## Fe2Mo3O12 (Pbcn)
r2SCAN+U results
maximum local magnetic moment: 4.03 Bohr magnetons
J<sub>s</sub>: 0.00 T
magnetic energy difference ΔE = E<sub>other</sub> − E<sub>FM</sub> (lowest-energy other order): -6.9 meV per magnetic atom
experimental value: Fe2Mo3O12 (P21/c): ordered moment 4.34 μB (for Fe, neutron diffraction)

## SbSeCl (P3m1, No. 156)
r2SCAN+D4 results
E<sub>form</sub>: -0.6 eV per atom